r2SCAN predicts that Ba4Zn3Al(100) surface (Pmm2, orthorhombic) has a r2SCAN molecular adsorption energy of NH3 of -0.62 eV.

r2SCAN gives Sc4ZrN5(010) surface (Immm, orthorhombic) a r2SCAN molecular adsorption energy of NH3 of -0.67 eV.